| Crystal | Space group | Case | Method | E_f [eV atom⁻¹] |
|---|---|---|---|---|
| MnLi3F6 | C2/m, No. 12 | - | r²SCAN+U | -2.98 |
| BiVO4 (bismuth vanadate) | Ama2, No. 40 | - | DFT (PBE) | -1.96 |
| CrMn3O6 | P1, No. 1 | - | r²SCAN+U | -2.06 |
| TcTiSi | P-62m, No. 189 | - | DFT (r2SCAN) | -0.50 |
| P4O4S6 | P-421c | - | r²SCAN+D4 | -0.84 |
| Ir3ScB2 | P6/mmm, No. 191 | non-spin-polarized | DFT (r2SCAN) | -0.68 |
| Cs2AuO2Br | Cmcm | - | r²SCAN+rVV10 | -1.27 |
| ZrBaCl6 | R-3, No. 148 | - | r²SCAN+rVV10 | -2.46 |
| ZrHfCa2O6 | P21/c, No. 14 | - | DFT (r2SCAN) | -3.62 |
| In2Ag3Sr | P6/mmm, No. 191 | non-spin-polarized | DFT (r2SCAN) | -0.26 |
| Bi2AlS4Cl | C2/m | - | HSE06+D3 | -0.82 |
| Fe2CuLi7O10 | C2, No. 5 | - | DFT (r2SCAN) | -1.74 |
| Ag2CaC2O6 | R-3, No. 148 | - | DFT (r2SCAN) | -1.54 |
| Ca2ScInSe4 | Cmmm | - | r²SCAN+rVV10 | -1.82 |
| Fe4SrBaO8 | P-31m, No. 162 | - | DFT (PBE) | -1.87 |
| BaNiF4 (barium nickel fluoride) | C2/c, No. 15 | - | r²SCAN+U | -3.19 |
| Be2Ir | Cmcm, No. 63 | - | DFT (r2SCAN) | -0.61 |
| BiLaOS2 | P4/nmm, No. 129 | - | HSE06+D3 | -1.92 |
| Cr2Li5H13 | C2/m, No. 12 | - | DFT (PBEsol) | -0.25 |
| Ti3K2Cs2F12 | R-3m, No. 166 | - | r²SCAN+U | -3.24 |
| Sn5Ni2Na4O14 | C2, No. 5 | - | r²SCAN+U | -1.83 |
| KGaS2 (potassium thiogallate) | I-42d, No. 122 | - | r²SCAN+rVV10 | -1.19 |
| Ti4H5 | R-3m, No. 166 | - | DFT (r2SCAN) | -0.40 |
| FeRbAs | P4/nmm, No. 129 | - | DFT (r2SCAN) | -0.34 |
| Ni4BeSi | P4/mmm | - | DFT (r2SCAN) | -0.43 |
| Ca3SrLi2 | P6/mmm, No. 191 | - | DFT (r2SCAN) | 0.12 |
| Li4Rb2O3 | C2/m, No. 12 | - | r²SCAN+U | -1.66 |
| PSI2Cl | Pnma, No. 62 | - | r²SCAN+D4 | -0.31 |
| Rh3Lu5 | P63/mcm, No. 193 | - | DFT (r2SCAN) | -0.79 |
| Sr5Ge3 | I4/mcm, No. 140 | - | DFT (PBE) | -0.56 |
| (C2H7N)(C2N2S4) | P1, No. 1 | - | r²SCAN+D4 | 0.08 |
| GdFeO3-type TiYO3 | - | - | r²SCAN+U | -3.60 |